Computed values

Formula, Space group, System, Method, Remark, Result, measured
PbBiSbTe4, "I-4m2, No. 119", at 3 gigapascals, r2SCAN, -, mean atomic volume 33.6 A^3/atom, -
PtSeTe, P3m1, at 0.5 GPa, PBE+D3(BJ), -, relative volume variation -0.673 %, -
Cs2Se3, "Cmc2_1, No. 36", -, MACE-MPA-0 (machine-learned potential), doubtful: it relaxed to a cell whose proportions differ from the given one's by over 8%, bulk modulus B0 11 GPa, -
Ti3CoPd2Ge3, Amm2, +0.5% uniaxial strain along [100], PBE, -, longest Pd–neighbour distance in the first coordination sphere 3.104 Å; average transverse strain -0.186 %, -
Al3GaSb4, "P-43m, No. 215", +2% (001) biaxial strain, GW (G₀W₀@PBE), -, calculated minimum direct band gap 1.079 eV, -
CdMg3SeTe3, "Pmm2, No. 25", -, PBEsol, -, lowest zone-centre optic mode frequency (negative when imaginary) 40.43 cm-1, -
La4Mn3FeSi4, Pmm2, -, MS2, doubtful, net magnetic moment μ 0.49 μB/atom, -
HfZr3O8, Cmmm, -, PBEsol, -, electron band mass 0.79 m₀, -
anti-NiAs-type niobium mononitride, -, -, PBE, without LO-TO splitting, highest phonon wavenumber at q = 0 (without LO–TO splitting) 639 cm-1, -
GeSiO4, Cmmm, "+1.6% uniaxial strain along [100], other dimensions held", PBEsol, -, lowest zone-centre optic mode frequency (negative when imaginary) 188.8 cm-1; one-third of the trace of the high-frequency dielectric tensor 3.921, -
frohbergite (iron ditelluride), -, -, MS2, doubtful: it includes the strain energy of another functional's geometry, enthalpy of formation -0.35 eV atom⁻¹, formation enthalpy = -17.2 kcal/mol (298 K)
Sb2STe2, -, "2D slab, in-plane εxx = εyy = +2.25%", PBEsol, -, ⟨dNN⟩ 2.905 Å; thickness between the outermost atoms 6.923 Å; minimum first-shell coordination distance d_min of Sb 2.706 Å; longest Sb–neighbour distance in the first coordination sphere 3.142 Å, -
Pb3Sn2Se2Te3, "I4mm, No. 107", -, PET-MAD-S 1.6 (machine-learned potential), -, mean atomic volume 32.1 A^3/atom, -
Ti4GeC3, "P-43m, No. 215", -, PBE, -, calculated energy band gap 0.00 eV, -
rocksalt cobalt monoxide, -, in the unit cell of FeO, revPBE, -, net magnetic moment μ 1.49 μB/atom, -
Ba3ZrTi2O9, "P4mm, No. 99", under uniaxial strain of +2.4% in the [100] direction, PBEsol, -, "strain-induced change in total energy 5.263 meV per atom; uniaxial stress (+ tensile, − compressive) 5.501 GPa", -